{"formula": "bare W(110)", "case": "one impact of a neutral 50 eV Ar atom, incident at 55° from the normal, on a line that passes 1.28 Å from W at the top and 1.59 Å from W at the top, slab at 0 K, at the moment of the greatest force on the projectile", "xc": "r2SCAN molecular dynamics", "remark": "one trajectory, not a mean", "total force on the impinging particle [eV/Å]": 50.4, "distance from the impinging particle to its closest tungsten neighbor [Å]": 1.63, "projectile depth below the topmost host atom (negative if above) [Å]": -1.53, "projectile KE [eV]": 35.29}
{"formula": "clean m-HfO2(-111)", "case": "one impact of a neutral 50 eV Ar atom, off-normal angle 55°, line of incidence missing O at 0.6 Å below the top by 1.49 Å and Hf at 0.9 Å below the top by 0.70 Å, substrate at 0 K, at the time of maximum projectile force", "xc": "r2SCAN molecular dynamics", "remark": "one trajectory, not a mean", "total force on the impinging particle [eV/Å]": 73.2, "distance from the impinging particle to its closest hafnium neighbor [Å]": 1.57, "projectile depth below the topmost host atom (negative if above) [Å]": 0.15, "projectile KE [eV]": 18.97}